Calculated properties

crystal & space group & functional & result \\
\hline
Li₃US₄ & I4/mmm & r2SCAN shifted to the HSE06 gap & refractive index at 589 nm (across c) 2.71; refractive index at 589 nm (along c) 2.86 \\
Sr₂PtP₂ & C2/m & r2SCAN & elastic constant (C11) 115 GPa; elastic constant (C12) 34.6 GPa; elastic constant (C13) 50.5 GPa; elastic constant (C22) 154 GPa; elastic constant (C23) 38.9 GPa; elastic constant (C33) 106 GPa \\
BaCuP₂ & P2/m & r2SCAN & absorption of a small sphere in water (400 to 700 nm) 16 μm²/μm³; absorption of a small sphere in water (700 to 1350 nm) 7.4 μm²/μm³ \\
C₁₁H₉Cl₂N₃O & P-1 & r2SCAN+rVV10 & electrons per atom (filled shells, C 2p) 2.7; band centre from the valence band top (filled shells, C 2p) -4.78 eV; electrons per atom (filled shells, H 1s) 0.7; band centre from the valence band top (filled shells, H 1s) -5.49 eV; electrons per atom (filled shells, O 2p) 4.6; band centre from the valence band top (filled shells, O 2p) -2.98 eV \\
MgIn₆Cl₈ & R-3 & r2SCAN+rVV10 & nearest neighbours (Mg–Cl) 2.49 Å; nearest neighbours (In–Cl) 2.82 Å \\
CuSn4S8 & F-43m & r2SCAN & states at Fermi level with spin-orbit coupling 0.23 per eV per atom \\
BaBi & C2/m & r2SCAN+rVV10 & permittivity at 633 nm (ε1) 12; permittivity at 633 nm (ε2) 9.2 \\
Cs₂Y₂PaSe₆ & C2/m & r2SCAN+rVV10 shifted to the HSE06 gap & calculated onset above band gap 0.04 eV; onset of direct absorption at 10 per μm 4.36 eV; direct absorption at 589 nm 0.00 per μm; efficiency of an ideal solar cell 0.5 μm thick by direct absorption 13.8 % \\
KTlCu₂Br₄ & I222 & r2SCAN shifted to the HSE06 gap with spin–orbit coupling & refractive index at long wavelengths 2.01; electronic permittivity 4.04; refractive index at 589 nm 2.10; birefringence at long wavelengths 0.033; birefringence at 589 nm 0.017; Abbe number 15 \\
K₂UCl₄F₂ & P-1 & r2SCAN+U shifted to the HSE06 gap & refractive index at long wavelengths 1.64; electronic permittivity 2.68; refractive index at 589 nm 1.66; birefringence at long wavelengths 0.081; birefringence at 589 nm 0.090; Abbe number 45 \\
RbCaMnCl₅ & C2/c & r2SCAN+U+rVV10 & magnetisation 0.24 T \\
NbV₆Mo₃ & P2₁/m & r2SCAN & field gradient Vzz (Nb) 2.34 ×10²¹ V/m²; field gradient's asymmetry (Nb) 0.81; quadrupole coupling size (Nb) 18.1 MHz; highest NQR line (Nb) 2.85 MHz \\